Ga₂S₂Te (#109)
functional: DFT-HSE06
volume: 26 Å³/atom